Calculations on a Si atom (bonded to 2 H and 2 I) of intact adsorbed SiH2I2 on a-Al2O3 with F coverage of 7.2 nm⁻² (adsorbed at a surface density of 0.90 × 10¹⁴ per cm²) with PBEsol ΔSCF on r2SCAN+rVV10 geometries (remark: not checked against measurements; one small patch, and a learned potential made the glass; the surface is metastable, as it has a lower form) yield a core-level Si 2p3/2 binding-energy shift (relative to Si bonded to 2 H and 2 I in gaseous SiH2I2) of 0.04 eV.

With PBEsol ΔSCF on r2SCAN+rVV10 geometries, we obtain for a Si atom (bonded to 3 H and N; one of 3 alike) of intact adsorbed trisilylamine on bare β-Si3N4 (0001) surface (adsorbed at a surface density of 0.67 × 10¹⁴ per cm²) (remark: not checked against measurements; the surface is metastable, as it has a lower form; at best metastable, as a reacted form is lower) a core-level Si 2p3/2 binding-energy shift (relative to Si bonded to 3 H and N in gaseous SiH3(NSi2H6)) of 0.43 eV.

Calculations on a Si atom (bonded to 3 H and N; one of 3 alike) of intact adsorbed trisilylamine on a-HfO2 with F coverage of 6.7 nm⁻² (adsorbed at a surface density of 0.84 × 10¹⁴ per cm²) with PBEsol ΔSCF on r2SCAN+rVV10 geometries (remark: not checked against measurements; one small patch, and a learned potential made the glass; the surface is metastable, as it has a lower form) yield a core-level Si 2p3/2 binding-energy shift (relative to Si bonded to 3 H and N in gaseous SiH3(NSi2H6)) of 0.18 eV.

Calculations on a Si atom (in SiH3; bonded to 3 H, and to 3 Cu of the surface) of the adsorbed product of the step SiH3(NiPr2) → SiH3* + NiPr2* on bare (111)-oriented copper surface (adsorbed at a surface density of 1.14 × 10¹⁴ per cm²) with r2SCAN ΔSCF on r2SCAN+rVV10 geometries (remark: not checked against measurements; the product may have lower forms) yield a core-level Si 2p3/2 binding-energy shift (relative to Si bonded to 3 H and N in gaseous SiH3(NiPr2), after adding the adsorbate-free surface's work function) of -1.91 eV, an initial-state part of the Si 2p3/2 shift (relative to Si bonded to 3 H and N in gaseous SiH3(NiPr2), after adding the adsorbate-free surface's work function) of 1.15 eV and a final-state (screening) part of the Si 2p3/2 shift (relative to Si bonded to 3 H and N in gaseous SiH3(NiPr2), after adding the adsorbate-free surface's work function) of -3.06 eV.

Calculations on a Si atom (bonded to 3 H and N; one of 2 alike) of intact adsorbed trisilylamine on hydroxylated monoclinic ZrO2(-111), with 4.5 bridging OH per nm² (coverage 0.75 per nm²) with r2SCAN ΔSCF on r2SCAN+rVV10 geometries (remark: not checked against measurements) yield a core-level Si 2p3/2 binding-energy shift (relative to Si bonded to 3 H and N in gaseous SiH3(NSi2H6)) of -1.63 eV, an initial-state part of the Si 2p3/2 shift (relative to Si bonded to 3 H and N in gaseous SiH3(NSi2H6)) of -0.25 eV and a final-state (screening) part of the Si 2p3/2 shift (relative to Si bonded to 3 H and N in gaseous SiH3(NSi2H6)) of -1.38 eV.